Compound	System	Theory	Remark	XPS chemical shift ΔEb of the Zn 2p level relative to its mean in the defect-free film [eV]
reduced-density amorphous InGaZnO4 (ρ = 5.53 g cm⁻³)	Zn atom (neighbours O at 1.94, 1.99 and 2.02 Å; H at 1.65 Å; nearest metal Zn at 2.92 Å; 1.65 Å from the defect) at interstitial H (charge -1; as H on metal; nearest metals Zn at 1.7 Å, Zn at 1.7 Å, Ga at 3.3 Å, Zn at 3.5 Å and In at 3.7 Å)	r²SCAN ΔSCF	not checked against measurements; a learned potential made the glass; usually not the lowest form at this charge; without the cell's charged background, about 0.2 eV higher per unit of positive charge	-0.28